With GGA-PBEsol, we obtain for interstitial Ta (Ta_{i}) diffusion in hafnon (HfSiO4) (path: the lowest for long-range travel along one line, charge +2) (remark: not checked against measurements) a migration barrier E_m of 0.27 eV.
Calculations on Ga diffusing by the vacancy mechanism in MoSi2 (space group I4/mmm) (substitutional on the Si site, paired with V_Si) with RPBE on r2SCAN geometries (remark: not checked against measurements; activation energies built on it missed their lab check) yield a migration barrier within the (001) plane of 0.58 eV, an upper-bound activation energy for migration in three dimensions of 1.30 eV and an E_saddle,max (solute hops) − E_min (solute–vacancy pair) of 0.31 eV.
With optB86b-vdW on r2SCAN geometries, we obtain for interstitial Pt (Pt_{i}) diffusion in Ta2AlC (space group P63/mmc) (remark: not checked against measurements) a migration barrier within the (001) plane of 0.58 eV, an upper-bound activation energy for migration in three dimensions of 10.81 eV and a highest saddle-point energy along the Pt diffusion path relative to bulk Pt of 0.47 eV.
Calculations on diffusion of the pair of substitutional Ta and a vacancy on Al sites along the Σ5 (310)[001] symmetric tilt grain boundary in L12 Al3Sc with RPBE (remark: not checked against measurements) yield a migration barrier E_m, [001] direction of 1.95 eV, a migration barrier E_m, [1-30] direction of 3.57 eV, a migration barrier along the easiest direction, referenced to bulk of 0.43 eV and a migration barrier in the easiest direction minus the bulk's, plus the segregation energy of -1.77 eV.
Calculations on Be diffusing by the vacancy mechanism in TiSi2 (space group Fddd) (substitutional on the Si site, paired with V_Si, lattice parameters a < b < c) with r²SCAN (remark: not checked against measurements; activation energies built on it missed their lab check) yield a barrier to long-range 3D migration of 0.73 eV and an E_saddle,max (solute hops) − E_min (solute–vacancy pair) of 0.73 eV.
Calculations on Ge diffusing by the vacancy mechanism in Ni3Si (space group Pm-3m) (begun from Ge on an Ni site and an Ni vacancy, lowest pair configuration with Ge relocated to an Si site) with r²SCAN (remark: not checked against measurements; an upper bound; activation energies built on it missed their lab check) yield a barrier to long-range 3D migration of 1.19 eV and an E_saddle,max (solute hops) − E_min (solute–vacancy pair) of 0.98 eV.
With RPBE, we obtain for diffusion of the pair of substitutional Ag and a vacancy on Ru sites along the Σ5 (310)[001] symmetric tilt grain boundary in CsCl-type RuAl (remark: not checked against measurements; a path might leave an antisite behind) a migration barrier E_m, [1-30] direction of 4.18 eV, a migration barrier along the easiest direction, referenced to bulk of 0.49 eV and a migration barrier in the easiest direction minus the bulk's, plus the segregation energy of -0.85 eV.
Calculations on diffusion of the interstitial C in bulk B20 CoSi with RPBE (remark: the same calculation in r2SCAN missed its lab check) yield a migration activation energy of 0.50 eV.
With optB86b-vdW on r2SCAN geometries, we obtain for Li migration by the interstitial mechanism in Ta4N3 (space group I4/mmm) (vacancy-ordered rock-salt structure) (remark: not checked against measurements) a migration barrier within the (001) plane of 1.68 eV, a barrier to long-range 3D migration of 2.53 eV and a highest saddle-point energy along the Li diffusion path relative to bulk Li of 5.38 eV.
With r²SCAN, we obtain for diffusion of the pair of substitutional S and a vacancy on Co sites along the Σ11 (113)[1-10] symmetric tilt grain boundary in fluorite CoSi2 (remark: not checked against measurements; a path might leave an antisite behind; not relaxed in its magnetic state; a lower path may exist) a migration barrier E_m, [33-2] direction of 4.70 eV, a migration barrier along the easiest direction, referenced to bulk of 1.88 eV and a migration barrier in the easiest direction minus the bulk's, plus the segregation energy of -0.65 eV.
Calculations on Ir diffusing by the vacancy mechanism in NbSi2 (space group P6222) (substitutional on the Si site, paired with V_Si) with PBEsol on r2SCAN geometries (remark: not checked against measurements; activation energies built on it missed their lab check) yield an activation energy for migration in the [001] direction of 1.07 eV, an upper-bound activation energy for migration in three dimensions of 1.28 eV and an E_saddle,max (solute hops) − E_min (solute–vacancy pair) of 1.07 eV.
With PBEsol on r2SCAN geometries, we obtain for In diffusing by the vacancy mechanism in Ti3SiC2 (space group P63/mmc) (substitutional on the Si site, paired with V_Si) (remark: not checked against measurements; activation energies built on it missed their lab check) a migration barrier within the (001) plane of 0.93 eV and an E_saddle,max (solute hops) − E_min (solute–vacancy pair) of 0.93 eV.